DFT results

Q: What does r2SCAN+rVV10 give for an inhibitor layer of methanethiol (bound by MeSH + OH* → CH3S* + H2O) on amorphous Al₂O₃ with 7.2 OH/nm² (grafting density 0.9 molecules/nm², 1.11 nm² simulation cell) (remark: one patch of a glass that a learned potential made; the slab has a lower form)?
A: The mean length of the S-Al bonds to the surface is 2.21 Å, the mean Bader charge of a molecule's largest adsorbed fragment is -0.81 e and the change in the cell's dipole moment from the uninhibited surface (positive if its positive end points outward) is -0.14 e Å.